| Formula | System | Theory | Remark | Log10 of the uptake rate on Pt(111) over that on HfO2 (150 °C) | Log10 of the uptake rate on Pt(111) over that on HfO2 (250 °C) | Log10 of the uptake rate on Pt(111) over that on HfO2 (350 °C) |
|---|---|---|---|---|---|---|
| pair of bare Pt(111) and, as its reference, amorphous HfO₂ with 6.7 OH/nm² | initial uptake of tetrakis(dimethylamido)hafnium with no inhibitor, precursor pressure at the surface 10 Pa | transition-state theory on r2SCAN+rVV10 (no better than guessing on published processes) | this method missed its lab check on sticking probabilities; first steps on ideal surfaces, not a film's selectivity; one patch of a glass that a learned potential made; this approach missed its lab check on selectivity; uptake on Pt(111) may be too high | 0.0 | 0.0 | 0.0 |